Simulation summary

Ag₂Ba₃As₄ (space group C2/m) by r2SCAN+rVV10 => 5p orbital population per Ba atom (occupied states) 6.0, DOS-weighted average of E − EF over occupied Ba 5p states -13.57 eV, 4d orbital population per Ag atom (occupied states) 9.8, DOS-weighted average of E − EF over occupied Ag 4d states -5.07 eV, 4s orbital population per As atom (occupied states) 1.8, DOS-weighted average of E − EF over occupied As 4s states -10.52 eV
PtVTi₂C (space group P4/mmm) by r2SCAN => 2p orbital population per C atom (occupied states) 3.4, DOS-weighted average of E − EF over occupied C 2p states -3.75 eV
MgGdRbTe₃ (space group Cmcm) by r2SCAN+rVV10 => 4p orbital population per Rb atom (occupied states) 6.0, occupied Rb 4p band center relative to the valence band maximum -10.92 eV, 5d orbital population per Gd atom (occupied states) 1.9, 4f orbital population per Gd atom (occupied states) 7.1, occupied Gd 4f band center relative to the valence band maximum -5.04 eV, 5s orbital population per Te atom (occupied states) 1.8
MnAu₂(CN)₈·8H₂O (space group P1̄) by r2SCAN+rVV10 => 3d orbital population per Mn atom (occupied states) 5.2, occupied Mn 3d band center relative to the valence band maximum -1.63 eV, 5d orbital population per Au atom (occupied states) 9.0, occupied Au 5d band center relative to the valence band maximum -7.00 eV, 2p orbital population per C atom (occupied states) 2.6, occupied C 2p band center relative to the valence band maximum -5.38 eV
Ni5Pt3 (space group Cmmm) by r2SCAN => 3d orbital population per Ni atom (occupied states) 8.7, DOS-weighted average of E − EF over occupied Ni 3d states -2.14 eV, 5d orbital population per Pt atom (occupied states) 9.0, DOS-weighted average of E − EF over occupied Pt 5d states -3.84 eV
Cr₄Ga₂O₉ (space group P3̄c1) by r2SCAN+U => 4s orbital population per Ga atom (occupied states) 0.5, occupied Ga 4s band center relative to the valence band maximum -6.65 eV, 4p orbital population per Ga atom (occupied states) 0.7, occupied Ga 4p band center relative to the valence band maximum -4.96 eV, 3d orbital population per Cr atom (occupied states) 4.1, occupied Cr 3d band center relative to the valence band maximum -2.37 eV
MoMgNaF₆ (space group P3̄1c) by r2SCAN+U => 4d orbital population per Mo atom (occupied states) 3.8, occupied Mo 4d band center relative to the valence band maximum -2.29 eV, 2p orbital population per F atom (occupied states) 5.7, occupied F 2p band center relative to the valence band maximum -4.16 eV
Ti3O5(SO3) (space group P1) by r2SCAN+U => 3d orbital population per Ti atom (occupied states) 1.9, occupied Ti 3d band center relative to the valence band maximum -3.52 eV, 3p orbital population per S atom (occupied states) 2.1, occupied S 3p band center relative to the valence band maximum -5.12 eV, 2p orbital population per O atom (occupied states) 4.8, occupied O 2p band center relative to the valence band maximum -2.96 eV
Pd₄Sb (space group I4/m) by r2SCAN => 4d orbital population per Pd atom (occupied states) 9.4, DOS-weighted average of E − EF over occupied Pd 4d states -2.78 eV, 5s orbital population per Sb atom (occupied states) 1.5, DOS-weighted average of E − EF over occupied Sb 5s states -10.40 eV, 5p orbital population per Sb atom (occupied states) 3.2, DOS-weighted average of E − EF over occupied Sb 5p states -4.70 eV
PtCo₂Ti₃ (space group P4/mmm) by r2SCAN => 3d orbital population per Ti atom (occupied states) 2.9, DOS-weighted average of E − EF over occupied Ti 3d states -2.35 eV, 3d orbital population per Co atom (occupied states) 7.7, DOS-weighted average of E − EF over occupied Co 3d states -2.70 eV, 5d orbital population per Pt atom (occupied states) 8.9, DOS-weighted average of E − EF over occupied Pt 5d states -4.55 eV
Ti3Al5 (space group Cmmm) by r2SCAN => 3d orbital population per Ti atom (occupied states) 3.0, DOS-weighted average of E − EF over occupied Ti 3d states -1.55 eV, 3p orbital population per Al atom (occupied states) 2.3, DOS-weighted average of E − EF over occupied Al 3p states -3.51 eV
Bi₄ScPaSr₂ (space group P2/m) by r2SCAN+rVV10 => 6d orbital population per Pa atom (occupied states) 2.9, 5f orbital population per Pa atom (occupied states) 1.6, occupied Pa 5f band center relative to the valence band maximum -0.82 eV, 3d orbital population per Sc atom (occupied states) 1.6, occupied Sc 3d band center relative to the valence band maximum -1.41 eV, 6s orbital population per Bi atom (occupied states) 1.7